When V₂NbTa₂C₅ [Immm] (-1.2% uniaxial deformation along [010]) is calculated with DFT-PBE, the volume is 10.4 Å³/atom.